Calculated properties

## anatase TiO2 with 1 Zn for Ti and 2 Sb for Ti in 16 formula units, lowest arrangement found, stress-free, space group C2
r2SCAN+rVV10 results
remark: not checked against measurements
shortest lattice constant: 3.798 Å
middle lattice constant: 3.798 Å
longest lattice constant: 9.643 Å
volume per formula unit: 34.78 Å³
largest displacement from an ideal site: 0.16 Å

## α-PbO2-structured TiO2 with 1 Mg_Ti and 1 W_Ti substitutions in 16 formula units, lowest arrangement found, stress-free, space group P1
r2SCAN+rVV10 results
remark: not checked against measurements; the α-PbO2-type cell's phonons weren't tested
shortest lattice constant: 4.542 Å
middle lattice constant: 4.910 Å
longest lattice constant: 5.519 Å
volume per formula unit: 30.77 Å³
largest displacement from an ideal site: 0.13 Å

## anatase-type TiO2 containing 2 interstitial H and 1 Ti-site Zn for every 16 formula units, lowest arrangement found, stress-free, space group P1
r2SCAN+rVV10 results
remark: not checked against measurements
shortest lattice constant: 3.773 Å
middle lattice constant: 3.778 Å
longest lattice constant: 9.599 Å
volume per formula unit: 34.21 Å³
largest displacement from an ideal site: 0.52 Å

## α-PbO2-structured TiO2 with 2 Y_Ti and 1 W_Ti substitutions in 16 formula units, lowest arrangement found, stress-free, space group P1
r2SCAN+rVV10 results
remark: not checked against measurements; the α-PbO2-type cell is partly reconstructed; the α-PbO2-type cell's phonons weren't tested
shortest lattice constant: 4.629 Å
middle lattice constant: 4.992 Å
longest lattice constant: 5.534 Å
volume per formula unit: 31.95 Å³
largest displacement from an ideal site: 0.53 Å